Simulation summary

WC predicts that the (1 1 1) surface of bcc chromium metal (t_film = 4.9 Å) has a DOS within ~0.2 eV of EF of 1.325 states/eV per atom. PBEsol predicts that the (1 1 0) surface of tetragonal titanium niobium nitride Ti3NbN4 (P4/mmm, tetragonal) (t_film = 6.5 Å) has a DOS within ~0.2 eV of EF of 0.429 states/eV per atom. r2SCAN predicts that rutile VO2 (P42/mnm) has a DOS within ~0.2 eV of EF of 0.460 states/eV per atom, a spin polarization ratio near the Fermi energy of 100 % and a maximum local spin moment of 1.126 Bohr magnetons. PBEsol predicts that a (001) film of platinum (≈10 Å thick, Pt → Rh substitution at the outermost Pt sites) has a DOS within ~0.2 eV of EF of 2.120 states/eV per atom. PBEsol predicts that the (10-10) surface of NiAs-type SnCu (t_film = 14.3 Å) has a DOS within ~0.2 eV of EF of 0.460 states/eV per atom. PBEsol gives MgScPtSi (P63mc) a DOS within ~0.2 eV of EF of 0.290 states/eV per atom. PBE+D3(BJ) predicts that a sheet of orthorhombic tungsten disulphide (Pmn2_1, orthorhombic) (2 ML) has a DOS within ~0.2 eV of EF of 0.259 states/eV per atom. r2SCAN gives the (1 0 0) surface of tetragonal CCOC (I4/mmm, tetragonal) (t_film = 9.6 Å) a DOS within ~0.2 eV of EF of 0.147 states/eV per atom. PBE gives the (1 0 0) surface of tetragonal Na-Pd compound NaPd3 (I4/mmm, tetragonal) (t_film = 7.9 Å) (remark: doubtful) a DOS within ~0.2 eV of EF of 0.884 states/eV per atom. LDA predicts that the (010) surface of TaNbAsP (Imm2) (6.8 Å film) has a DOS within ~0.2 eV of EF of 0.553 states/eV per atom. LDA predicts that the (0 0 1) surface of orthorhombic W-Ag compound W2Ag (Fmmm, orthorhombic) (t_film = 20.8 Å) has a DOS within ~0.2 eV of EF of 0.732 states/eV per atom. PBE predicts that the (10-10) surface of hexagonal Y-Au-Sn compound YAuSn (P6_3mc, hexagonal) (t_film = 8.2 Å) has a DOS within ~0.2 eV of EF of 0.519 states/eV per atom. LDA predicts that a sheet of trigonal vanadium(IV) sulfide (P-3m1, trigonal) (4 ML) has a DOS within ~0.2 eV of EF of 0.639 states/eV per atom. LDA (VWN) gives hexagonal Ag-Mg compound AgMg3 (P6_3/mmc, hexagonal) a DOS within ~0.2 eV of EF of 0.327 states/eV per atom. PBE gives a (111) film of Nb-Zn compound NbZn3 (≈9-Å-thick layer) a DOS within ~0.2 eV of EF of 0.700 states/eV per atom. PBEsol predicts that trigonal VSiC2 (P3m1, trigonal) has a DOS within ~0.2 eV of EF of 0.414 states/eV per atom. PBE gives the (11-20) surface of rhombohedral Au-Ag compound AuAg (R-3m, rhombohedral) (t_film = 5.8 Å) (remark: doubtful) a DOS within ~0.2 eV of EF of 0.409 states/eV per atom. PBE gives the (0 0 1) surface of alpha-tantalum metal (t_film = 9.8 Å) a DOS within ~0.2 eV of EF of 0.824 states/eV per atom. LDA predicts that MgAl2 (P-3m1) has a DOS within ~0.2 eV of EF of 0.357 states/eV per atom and an average Fermi velocity of 11.68 10⁵ m/s. PBE predicts that the (010) surface of CoAgCu3 (Imm2) (7.3 Å film) (remark: doubtful) has a DOS within ~0.2 eV of EF of 0.936 states/eV per atom. PBEsol predicts that the (001) surface of rock-salt TiN (Fm-3m) (19.1 Å film) has a DOS within ~0.2 eV of EF of 0.414 states/eV per atom. PBE gives the (11-20) surface of Si2CGe (P3m1) (5.2 Å film) a DOS within ~0.2 eV of EF of 0.470 states/eV per atom. PBE predicts that the (0 1 0) surface of orthorhombic Nb-Ru-Al compound NbRu3Al2 (Cmmm, orthorhombic) (t_film = 19.1 Å) has a DOS within ~0.2 eV of EF of 0.440 states/eV per atom. PBE gives a (111) film of NiSi2 (about 12 Å thick) a DOS within ~0.2 eV of EF of 0.303 states/eV per atom.